Computed values

According to DFT-PBE, PdNi5Sn2 [Pmm2, No. 25] (+4.5% shear, axes [100] and [010]) has a DOS near E_F (about ±0.2 eV) of 0.654 states/eV per atom, a ΔE vs. the undeformed cell of 5.314 meV per atom and a τ of 2.741 GPa.
According to LAK, Co3GaN [Pm-3m] has a DOS near E_F (about ±0.2 eV) of 0.370 states/eV per atom, a near-E_F spin polarization of -16.04 % and a largest local magnetic moment (spin contribution) of 1.323 μB.
According to DFT-PBEsol, In4PO4I [C2/m, No. 12] (uniaxial [100] strain of +1%) has a DOS near E_F (about ±0.2 eV) of 0.334 states/eV per atom, a ΔE vs. the undeformed cell of 0.360 meV per atom and a tension-positive uniaxial stress of 0.612 GPa.
At the DFT-PBEsol level, RhCu [Cmmm, No. 65] (at p = 6 GPa) shows a DOS near E_F (about ±0.2 eV) of 1.229 states/eV per atom and an average Fermi velocity of 3.541 10⁵ m/s.
According to DFT-PBEsol, γ-magnesium silver antimonide (-1.2% biaxial strain parallel to (001)) has a DOS near E_F (about ±0.2 eV) of 0.161 states/eV per atom, an average Fermi velocity of 7.102 10⁵ m/s, a ΔE vs. the undeformed cell of 1.329 meV per atom and an average in-plane stress (tensile positive) of -0.746 GPa.
At the DFT-PBEsol level, Mo2CoNi2 [I4mm, No. 107] (remark: doubtful) shows a DOS near E_F (about ±0.2 eV) of 1.056 states/eV per atom.
According to PW91, HfNb3N4 [R-3m, No. 166] has a DOS near E_F (about ±0.2 eV) of 0.431 states/eV per atom.
According to DFT-PBE, ReSSe [R3m, No. 160] (lattice fixed to that of WSSe) has a DOS near E_F (about ±0.2 eV) of 0.885 states/eV per atom and an average Fermi velocity of 2.735 10⁵ m/s.
At the r2SCAN+rVV10 level, B2 nickel monoaluminide shows a DOS near E_F (about ±0.2 eV) of 0.414 states/eV per atom and an average Fermi velocity of 7.076 10⁵ m/s.
According to DFT-PBEsol, Fe2CoPt3Ni2 [Pmm2, No. 25] (+1% biaxial strain parallel to (001)) (remark: doubtful) has a DOS near E_F (about ±0.2 eV) of 0.780 states/eV per atom, a near-E_F spin polarization of -52.57 % and a ΔE vs. the undeformed cell of 2.693 meV per atom.
At the DFT-r2SCAN level, D022 titanium trialuminide [I4/mmm, No. 139] shows a DOS near E_F (about ±0.2 eV) of 0.410 states/eV per atom and an average Fermi velocity of 4.945 10⁵ m/s.
At the DFT-PBEsol level, NaLiFe2Bi2 [P4mm, No. 99] shows a DOS near E_F (about ±0.2 eV) of 0.363 states/eV per atom and a largest local magnetic moment (spin contribution) of 2.509 μB.
At the DFT-PBEsol level, Ce3Sn [Pm-3m, No. 221] shows a DOS near E_F (about ±0.2 eV) of 3.014 states/eV per atom, an average Fermi velocity of 1.438 10⁵ m/s, a near-E_F spin polarization of 35.10 % and a largest local magnetic moment (spin contribution) of 0.557 μB.
At the rVV10 level, MgGe2WO5 [P3m1, No. 156] (at p = 0.5 GPa) (remark: doubtful) shows a DOS near E_F (about ±0.2 eV) of 0.321 states/eV per atom.
At the DFT-PBEsol level, Co2PdSi6 [P-3m1, No. 164] shows a DOS near E_F (about ±0.2 eV) of 0.248 states/eV per atom.
At the WC level, YSc [P-6m2] (+1.5% uniaxial strain along [0001], other dimensions held) shows a DOS near E_F (about ±0.2 eV) of 1.949 states/eV per atom and an average Fermi velocity of 2.532 10⁵ m/s.